We ran r²SCAN+rVV10 on the reaction O-H* + AlMe2Cl → O-AlMeCl* + CH4 (first ligand exchange) on hydroxylated α-cristobalite SiO$_{2}$(101) with 4.9 single silanols per nm² (A = 1.63 nm² per surface cell) and found that its transition-state interatomic distance of the H–C bond made in the reaction is 1.53 Å, its transition-state interatomic distance of the Al–O bond made in the reaction is 1.84 Å, its TS bond length of the O–H bond that is cleaved is 1.16 Å, its TS bond length of the Al–C bond that is cleaved is 2.07 Å and its lower bound on the magnitude of the imaginary frequency at the transition state is 1071 cm-1.